Computed values

With r²SCAN, against HSE06's band edges, we obtain for tungsten replacing platinum (W_Pt) in PtN2 (platinum pernitride) (Pa-3) a donor transition level below the conduction band minimum of 1.86 eV, an acceptor ionization energy of 1.08 eV and an energy separation between the deepest defect level and the nearest band edge of 1.08 eV. Calculations on ZrAu (P4/mmm) with r2SCAN meta-GGA yield a highest magnetic moment on any atom of 0.39 μ_B, a magnetisation μ0M of 0.00 T, a magnitude of the spin polarization at the Fermi level of 0.00 % and an energy by which FM order is favored over the best competing order of -10 meV per magnetic atom. Calculations on Ba3ZnON2 (P4/mmm) with G0W0 from r²SCAN (with r²SCAN's spin-orbit coupling added) yield a calculated direct QP gap (G₀W₀+SOC) of 1.31 eV and a calculated energy difference between the lowest direct and fundamental quasiparticle gaps (G₀W₀ including spin–orbit coupling) of 0.00 eV. With r²SCAN+U, we obtain for interstitial oxygen (O_i) in La3Mn2Sb3O14 (R-3m) a single-atom oxygen binding energy in the host of -0.58 eV, an excess volume of the cell with one added O atom over the pristine cell of -3.3 Å3, a net spin moment change of the simulation cell after inserting one oxygen atom of 0.00 μ_B and a magnitude of the relaxation volume of a single O interstitial of 3.34 Å3. With r²SCAN+rVV10, we obtain for BaLu2Te4 (Pnma) a lowest E_f (antisite pair) of 2.47 eV. Calculations on Y3Pd2Au3 (P4/mmm) with r2SCAN meta-GGA yield a bulk elastic modulus of 104 GPa. With r²SCAN+rVV10, we obtain for the (001) BaZn2Sb2 surface (Pnma) a specific surface energy of 0.66 J/m^2. With r2SCAN meta-GGA, we obtain for CaCuIn2 (Cmcm) a net magnetic moment μ of 0.00 μB/atom. With r²SCAN+rVV10, we obtain for BaCaAlF7 (P2/c) a mass per unit volume of 4.23 g/cc, an E_hull (compound itself excluded from the hull) of -4 meV atom⁻¹ and a cohesive energy of 5.61 eV/atom. Calculations on ScNiBN (P4/nmm) with r2SCAN meta-GGA yield a bulk elastic modulus of 213 GPa. With r2SCAN meta-GGA, we obtain for Ca3La2Ag3TiF18 (P1) a mass per unit volume of 5.24 g/cc, an E_hull (compound itself excluded from the hull) of 107 meV atom⁻¹ and a cohesive energy of 5.12 eV/atom. With r2SCAN meta-GGA, we obtain for the (210) Ca24Ti3SnO32 surface (Pm-3m) a specific surface energy of 1.21 J/m^2. Calculations on the (110) surface of Ta2NbRu (Fm-3m) with the study of adsorption in HSE06 (starting from r²SCAN's structures) yield a HSE06-calculated hydrogen adsorption energy ΔE_H of -1.106 eV. Calculations on D022 niobium trialuminide with r2SCAN meta-GGA yield a volume per atom of 15.7 Å³ per atom. Calculations on Fe2NiB (Pnma) with r2SCAN meta-GGA yield a bulk elastic modulus of 204 GPa. With r2SCAN meta-GGA, we obtain for LaLu31O32(O2)16 (Cm) a calculated VBM–CBM gap of 4.29 eV.